DFT results

Q: What does r2SCAN give for MoC (molybdenum monocarbide) (space group P213)?
A: The shear modulus is 144 GPa and the Young's modulus is 368 GPa.

Task: estimate the r2SCAN result for ScMoGa6 (space group Cmmm).
Answer: shear modulus 85 GPa and Young's modulus 205 GPa

Task: estimate the r2SCAN result for Hf5BSb3 (space group P63/mcm).
Answer: shear modulus 80 GPa and Young's modulus 199 GPa

Task: estimate the r2SCAN result for cubic SrTaO3.
Answer: shear modulus 88 GPa and Young's modulus 229 GPa

Task: estimate the r2SCAN result for the scandium zirconium nitride ScZr11N16 (space group P-4).
Answer: shear modulus 106 GPa and Young's modulus 274 GPa

Task: estimate the r2SCAN result for Al2Si34C35O (space group Pmm2).
Answer: shear modulus 194 GPa and Young's modulus 450 GPa

Task: estimate the r2SCAN result for hexagonal iron monostannide.
Answer: shear modulus 53 GPa and Young's modulus 134 GPa

Q: What does r2SCAN+rVV10 give for the Ir-Be compound Ir2Be (space group P-3m1)?
A: The shear modulus is 128 GPa and the Young's modulus is 336 GPa.

Q: What does r2SCAN+U give for Ca7Cu16CoO32 (space group P1)?
A: The shear modulus is 58 GPa and the Young's modulus is 153 GPa.

Task: estimate the r2SCAN result for CeSiO4 (space group I41/amd).
Answer: shear modulus 62 GPa and Young's modulus 166 GPa

Task: estimate the r2SCAN result for the lithium zirconium oxide LiZr2O2 (space group R-3m).
Answer: shear modulus 63 GPa and Young's modulus 161 GPa

Task: estimate the r2SCAN result for PtBe (space group P213).
Answer: shear modulus 74 GPa and Young's modulus 198 GPa

Q: What does r2SCAN+rVV10 give for α-manganese arsenide (space group P63/mmc)?
A: The shear modulus is 47 GPa and the Young's modulus is 115 GPa.

Task: estimate the r2SCAN result for the palladium aluminum oxide PdAlO4 (space group Cmmm).
Answer: shear modulus 94 GPa and Young's modulus 247 GPa

Q: What does r2SCAN give for Al4SiAs2Te (space group I-4)?
A: The shear modulus is 39 GPa and the Young's modulus is 98 GPa.

Task: estimate the r2SCAN result for Ta2CoNiGe2 (space group Pmn21).
Answer: shear modulus 98 GPa and Young's modulus 254 GPa